First-principles data

Within r2SCAN+rVV10, the reaction O-H* + Al(iPr)3 → O-Al(iPr)2* + C3H8 (first ligand exchange) on hydroxylated α-Al2O3(0001), with 15.3 bridging OH per nm² (1.37 nm² cell) is found to have a change in zero-point energy upon adsorption, before any reaction of -0.01 eV and a ΔZPE (separated reactants → separated products) of 0.02 eV.